Calculated properties

initially bare Ge(100), with buckled dimers (p(2×2)), after adsorbing 3.1 HBr per nm² (1.28 nm² cell) was studied in r2SCAN+rVV10 (remark: this method missed its lab check on level shifts), where its E_v of the slab's upper half relative to E_vac equals -5.83 eV and its E_CBM − E_vac for the slab's top half equals -4.43 eV.
a rearranged surface-fluorinated m-ZrO2(-111) slab bearing F, with a further 2 F substituted for each of 0.8 O atoms per nm² (1.33 nm² cell) was studied in r2SCAN+rVV10 (remark: a rebuilt layer, which a real surface needn't reach), where its E_v of the slab's upper half relative to E_vac equals -9.58 eV and its E_CBM − E_vac for the slab's top half equals -4.27 eV.
Within HSE06//r2SCAN+rVV10, a rearranged form of amorphous Ta2O5 with OH (1.27 nm² cell) (remark: one patch of a glass that a learned potential made) is found to have an E_v of the slab's upper half relative to E_vac of -7.77 eV and an E_CBM − E_vac for the slab's top half of -2.76 eV.
initially bare GaN(10-10), after adsorbing 2.0 F per nm² (0.99 nm² cell) was studied in r2SCAN+rVV10, where its E_v of the slab's upper half relative to E_vac equals -7.09 eV and its E_CBM − E_vac for the slab's top half equals -6.11 eV.
Within HSE06//r2SCAN+rVV10, HF/a-InGaZnO4 (coverage 6.0 nm⁻², clean starting surface) (1.16 nm² cell) (remark: a rebuilt layer, which a real surface needn't reach; one patch of a glass that a learned potential made) is found to have an E_v of the slab's upper half relative to E_vac of -7.53 eV and an E_CBM − E_vac for the slab's top half of -4.08 eV.
monolayer H-terminated Si(110) (one H per top Si atom) after adsorbing 1.6 HCl molecules per nm² (1.25 nm² cell) was studied in r2SCAN+rVV10 (remark: a rebuilt layer, which a real surface needn't reach; this method missed its lab check on level shifts), where its E_v of the slab's upper half relative to E_vac equals -5.18 eV and its E_CBM − E_vac for the slab's top half equals -3.90 eV.
Within r2SCAN+rVV10, the surface formed by adsorbing HCl on bare InP(110) at an areal density of 0.7 nm⁻² (1.47 nm² cell) (remark: this method missed its lab check on level shifts) is found to have an E_v of the slab's upper half relative to E_vac of -5.71 eV and an E_CBM − E_vac for the slab's top half of -4.24 eV.
Within HSE06//r2SCAN+rVV10, a rearranged form of bare β-Ga2O3(010), after replacing 0.7 O per nm² by 2 F each (1.37 nm² cell) (remark: a rebuilt layer, which a real surface needn't reach) is found to have an E_v of the slab's upper half relative to E_vac of -7.81 eV and an E_CBM − E_vac for the slab's top half of -4.64 eV.
Within HSE06//r2SCAN+rVV10, a rearranged form of α-cristobalite SiO2(101) with NH2, after replacing 1.2 NH2 per nm² by Cl (1.63 nm² cell) (remark: the surface is metastable, as it has a lower form) is found to have an E_v of the slab's upper half relative to E_vac of -6.92 eV and an E_CBM − E_vac for the slab's top half of -0.81 eV.
hydroxylated MgO(111) with 13.1 bridging OH/nm², plus 6.6 adsorbed HF/nm² (0.92 nm² cell) was studied in r2SCAN+rVV10 (remark: a rebuilt layer, which a real surface needn't reach), where its E_v of the slab's upper half relative to E_vac equals -5.95 eV and its E_CBM − E_vac for the slab's top half equals -0.97 eV.
Within HSE06//r2SCAN+rVV10, HCl/a-HfO2 (coverage 2.5 nm⁻², clean starting surface) (1.20 nm² cell) (remark: a rebuilt layer, which a real surface needn't reach; one patch of a glass that a learned potential made) is found to have an E_v of the slab's upper half relative to E_vac of -7.61 eV and an E_CBM − E_vac for the slab's top half of -2.29 eV.
Within r2SCAN+rVV10, Si0.5Ge0.5(100), with OH on each dimer's Si and H on its Ge, on alternate sides of the row, after replacing 2.4 OH per nm² by F (1.23 nm² cell) (remark: one random arrangement of the alloy; this method missed its lab check on level shifts) is found to have an E_v of the slab's upper half relative to E_vac of -5.39 eV and an E_CBM − E_vac for the slab's top half of -4.06 eV.